Within r²SCAN0, Co4Si3Ge (space group R3) (remark: doubtful: it includes the strain energy of another functional's geometry) is found to have an energy of mixing from CoSi and CoGe in the P213 structure of 20.14 meV/atom.